DFT results

## ferroelectric Pca2_1 Hf0.5Zr0.5O2(111) film sandwiched between Ru(0001) electrodes under short-circuit conditions, 6 cation planes thick, ordered alloy, hcp Ru strained to fit the film, abrupt single-domain model, polarization counted from cubic fluorite, with Nb in place of all the outermost cations and 1/2 O added for each outermost cation at its top interface, polarized toward the top interface
r2SCAN+rVV10 results
remark: not checked against measurements; the film became distorted at an interface
shift of the top interface's electron barrier from the stoichiometric interface's: -0.24 eV

## dangling bond of O3≡Si• type near the SiO2/Si0.5Ge0.5(001) interface (Si0.5Ge0.5 strained to Si), 3.6 Å into the amorphous SiO2 from interface 2, total charge 0, reaction: Si• + HF → Si-F + H
HSE results
remark: one path at one site in one model; the released atom ends up bonded, not free; not checked against measurements
energy of the initial state relative to the neutral dangling bond alone and HF in the gas: -0.32 eV
energy of the transition state relative to the neutral dangling bond alone and HF in the gas: 0.77 eV
reaction energy from separated reactants to separated products: -0.99 eV

## free-standing wz-ZnO(10-10) (bulk space group P6_3mc, thickness of 6 cation layers), 5 adsorbed H2O per face in a 2×1 cell (34 Å²)
r2SCAN on r2SCAN+rVV10 geometries results
remark: not checked against measurements; some molecules are loosely bound and turn easily; sensitive to the arrangement of H
magnitude of the difference between its faces' vacuum levels: 0.01 eV

## dissociation of adsorbed SiH3F into adsorbed SiH3 and F on the Co/Si-terminated CoSi(100) surface
harmonic transition-state theory on optB88-vdW//rev-vdW-DF2 results
remark: the same calculation in rev-vdW-DF2 missed its lab check on barriers; the saddle has no imaginary mode on a rigid slab; it probably has a faster way to split
log10 of the forward rate constant in s⁻¹ (200 °C): 8.5
log10 of the forward rate constant in s⁻¹ (300 °C): 9.1
log10 of the forward rate constant in s⁻¹ (400 °C): 9.6
log10 of the backward rate constant in s⁻¹ (300 °C, per site at unit coverages): 9.6
log10 of the reaction probability per collision from the gas (300 °C): 0.0

## gas-phase reaction TaO(OH)3 → TaO(OH)2 + OH
a collision-limit estimate on ωB97M(2)//PBE0-D3(BJ) results
remark: not checked against measurements
log10 of an upper bound on the high-pressure rate constant in s⁻¹ (200 °C): -39.5
log10 of an upper bound on the high-pressure rate constant in s⁻¹ (300 °C): -29.4
log10 of an upper bound on the high-pressure rate constant in s⁻¹ (400 °C): -22.3

## MgO (Fm-3m), vacancy of Mg next to interstitial H, charge 0, spin 1/2, about C4v symmetry, nucleus: O with 5 Mg at 2.02 to 2.06 Å, 3.05 Å from the atom with the most spin, mean of 4 alike
r2SCAN on HSE06 geometries results
remark: HSE06, which gave the structure, may spread the hole too far
quadrupole coupling eQVzz/h of ¹⁷O: 0.79 MHz
net spin on the atom (in its Voronoi cell): 0.043 electrons

## Cl-Si(111) surface, reaction SiH3(g) + Cl* → SiH3Cl(g) (abstraction by a radical) at a surface Si atom, cell area 1.15 nm²
RPBE//r2SCAN+rVV10 results
remark: r2SCAN+rVV10 missed its lab check on barriers; a barrierless path may exist
activation barrier (from the adsorbed state): 0.15 eV
transition-state energy (relative to the separated reactants): 0.20 eV
reverse barrier (from the adsorbed products): 0.87 eV
overall barrier (largest rise from any state to a later one, desorption included): 0.20 eV

## amorphous In-Ga-Zn-O (In:Ga:Zn = 1:1:4), O atom (bonded to 3 Zn; 3.73 Å from the defect) at an O vacancy holding one H (charge -1; as H on metal; the missing O was bonded to 4 Zn; nearest metals Zn at 1.1 Å, Zn at 1.6 Å, Zn at 2.2 Å, Zn at 3.2 Å and Zn at 3.3 Å)
HSE06 on r2SCAN geometries results
remark: such values missed their lab check; a learned potential made the glass; metals trap two of the electrons, and in HSE06 such forms are almost never as stable as charge +1; includes a lasting rearrangement of the glass
quadrupole coupling C_Q of ¹⁷O: 4.30 MHz

## N vacancy with added 2 H near the interface of SiO2 on GaN(1-100), 0.5 Å from interface 1 on the GaN side
HSE results
remark: one site in one model; the passivant doesn't stay bonded at the defect
net spin moment (charge state +3): 0.00 μB

## GaN in the flat-layer P6_3/mmc-type hexagonal structure (planarity imposed), 4.17% of cation sites occupied by In, σ = 0, single SQS configuration, Ga46In2N48
GGA-PBEsol results
remark: the same calculation in HSE06 missed its lab check
calculated band gap (counting any defect levels): 1.3 eV

## HfZrO4 (Pc), Fe on Hf's site, polar orthorhombic phase, Hf and Zr in alternate (001) planes, charge -1, spin 5/2, about C1 symmetry, nucleus: O with 2 Zr at 2.10 to 2.23 Å, 1 Fe at 2.17 Å and 1 Hf at 2.24 Å, 2.17 Å from the atom with the most spin
r2SCAN on HSE06 geometries results
quadrupole coupling eQVzz/h of ¹⁷O: -1.76 MHz
net spin on the atom (in its Voronoi cell): 0.095 electrons

## monoclinic indium gallium zinc oxide (No. 10), Li on the Zn site neighboring Si on the Ga site (Li_Zn–Si_Ga), Ga and Zn ordered in rows, charge 0, C1 symmetry, local vibrational mode: the 2nd highest of 4
HSE06 at r2SCAN's lattice results
remark: its lab check passed, but had no case like this
harmonic wavenumber: 882 cm-1

## anatase TiO2, (001) film strained 50% of the way to the lattice of CaRuO3, space group I41/amd
r2SCAN+rVV10 results
remark: not checked against measurements
mean bond length of Ti: 1.949 Å
shortest bond of Ti: 1.937 Å
effective coordination number of Ti: 6
largest displacement of Ti from its ideal site: 0.00 Å
largest displacement of O from its ideal site: 0.01 Å

## diamond (carbon), Nb substitutional (Nb_C), -1 charge state with 2 unpaired e⁻, excluding scattering by free carriers
HSE06 (partly with r2SCAN force constants) + T-matrix and Boltzmann transport results
remark: the same calculation in r2SCAN missed its lab check on dopants that give free carriers; leaves out scattering by the defect's spin or reorientation; from a small supercell, whose images affect the defect strongly
threshold defect concentration (lowering the lattice thermal conductivity at 300 K by 10%): 1.3e+18 cm⁻³
threshold defect concentration (lowering the lattice thermal conductivity at 300 K by 50%): 1.7e+19 cm⁻³

## gas-phase reaction [AgBr]2 → 2 AgBr
a collision-limit estimate on ωB97M-V//PBE0-D3(BJ) results
remark: not checked against measurements
log10 of an upper bound on the high-pressure rate constant in s⁻¹ (200 °C): -3.5
log10 of an upper bound on the high-pressure rate constant in s⁻¹ (300 °C): 0.0
log10 of an upper bound on the high-pressure rate constant in s⁻¹ (400 °C): 2.5

## Ti(CH3)Cl3 adsorbed on N/Ti-terminated TiN(100)
rev-vdW-DF2 results
longest Ti-Cl bond length within the adsorbate: 2.42 Å

## Si2N2O (Cmc21), B on Si's site, charge +1, spin 1, about C1 symmetry, nucleus: O with 2 Si at 1.61 to 1.65 Å, 2.68 Å from the atom with the most spin
DD-PBE0 on HSE06 geometries results
isotropic ¹⁷O hyperfine coupling a: -6.44 MHz
axial ¹⁷O hyperfine coupling b (A∥ = a + 2b): -2.06 MHz
quadrupole coupling eQVzz/h of ¹⁷O: -5.41 MHz
net spin on the atom (in its Voronoi cell): 0.022 electrons

## zincblende SiGe, Cd on the Si site (Cd_Si), chemically ordered alloy, total spin moment of 1 μ_B in the -1 charge state and 0 μ_B in the -2 charge state
HISS results
remark: such values missed their lab check
emission width at 0 K (electron capture at charge -1): 0.15 eV
emission width at 0 K (hole capture at charge -2): 0.12 eV

## Au5/Cu(111), lowest-energy structure found, unreacted with the surface
RPBE results
remark: the same calculation in r2SCAN+rVV10 missed its lab check; a larger cell may hold a lower, longer shape
binding energy per atom against isolated adatoms (positive if bound): 0.00 eV
energy to detach one atom as an isolated adatom: 0.00 eV
energy per atom relative to the bulk metal: 0.00 eV
binding energy per atom against free atoms (positive if bound): 2.46 eV
energy to split into adsorbed clusters of 3 and 2 atoms: -0.01 eV

## first intermediate in the aqueous cleavage of the Si-O bond of Si(OH)3-OB(OH)3⁻ (a cluster model of borosilicate glass) by HF with H3O⁺, 3 further explicit waters, etchant at 1 mol/L, its parts already together, associative path; at this point: adduct
B3LYP-D4/C-PCM results
Si-O distance (bond to the leaving group): 1.630 Å
Si-F distance (new bond): 1.802 Å
angle between the new bond and the bond to the leaving group: 92 degrees

## gaseous OsF3⁺, triplet, cation of: osmium trifluoride
ωB97X-D3(BJ) results
Hirshfeld charge on the Os atom: 1.01 e
Hirshfeld charge on each F atom: 0.00 e
Hirshfeld spin population on the Os atom: 1.64
Hirshfeld spin population on each F atom: 0.12

## the gas-phase reaction Hf(CH3O)(MeCp)2(CH3) + SiH3OH → Hf(OSiH3)(CH3O)(MeCp)2 + CH4, second reactant: a molecular model of a lone silanol, in its smallest model; surface modeled: silica
ωB97M-V//ωB97X-D3(BJ) results
Eckart tunneling factor at the highest transition state (100 °C): 2
Eckart tunneling factor at the highest transition state (200 °C): 1.5
Eckart tunneling factor at the highest transition state (300 °C): 1.3
Eckart tunneling factor at the highest transition state (400 °C): 1.2

## Nb(110) with 0.8 F/nm² on the terrace, etch step *NbOF2 + *F → NbOF3(g) (the Nb is an adatom, and takes F from the terrace), 1.23 nm² supercell
r2SCAN+rVV10 results
remark: not checked against measurements; its electronic state is in doubt; the saddle may be that of another motion
activation barrier: 0.56 eV
overall barrier (largest rise from any state to a later one, desorption included): 3.88 eV

## amorphous In-Ga-Zn-O (In:Ga:Zn = 10:1:1), Ga atom (bonded to 5 O at 1.83 to 2.11 Å), pristine, quenched model 2
r²SCAN results
remark: such values missed their lab check; a learned potential made the glass
quadrupole coupling C_Q of ⁷¹Ga: 16.4 MHz
field-gradient asymmetry η: 0.47